Calculated properties

O-vacancy defect with 2 added H near the interface of amorphous SiO2 on amorphous InGaZnO4, model 2, 5.7 Å deep in a-SiO2, measured from interface 2
functional: DFT-HSE06
remark: one site in one model
spin-only total magnetic moment of the supercell, charge state +2: 0.00 Bohr magnetons

Si dangling bond back-bonded to two Si and one O near the Al2O3/Si(001) interface, distance from interface 2 0.6 Å, within Si, underside (001) face adjoining Al2O3
functional: DFT-HSE06
remark: one site in one model
spin-only total magnetic moment of the supercell, charge state +1: 0.00 Bohr magnetons
nearest-neighbor distance of the Si atom, to O, charge state +1: 1.608 angstrom
intrinsic atomic orbital (IAO) partial charge of Si in charge state +1: 0.81 e